At the rev-vdW-DF2 with spin-orbit coupling level, an 8-layer stack of H-MoTe2 in AbA BcB CaC AbA BcB CaC AbA BcB stacking (sites lettered from the bottom, anions in capitals) (remark: not checked against measurements) shows a share of the valence band maximum on layer 6 from the bottom of 0.00 %, a share of the valence band maximum on layer 7 from the bottom of 2 %, a share of the valence band maximum on layer 8 from the bottom of 98 %, a conduction band minimum relative to the vacuum above (at 0.63 of the way from Γ to K) of -4.468 eV, a share of the conduction band minimum on layer 1 from the bottom of 29 % and a share of the conduction band minimum on layer 2 from the bottom of 40 %.
According to HSE06 on r2SCAN+rVV10 geometries, 7L WS<sub>2</sub> (AbA BcB CaC AbA BcB CaC AbA) (sites lettered from the bottom, anions in capitals) (remark: not checked against measurements) has a share of the valence band maximum on layer 6 from the bottom of 37 %, a share of the valence band maximum on layer 7 from the bottom of 12 %, a conduction band minimum relative to the vacuum above (at K) of -4.096 eV, a share of the conduction band minimum on layer 1 from the bottom of 100 %, a share of the conduction band minimum on layer 2 from the bottom of 0.00 % and a share of the conduction band minimum on layer 3 from the bottom of 0.00 %.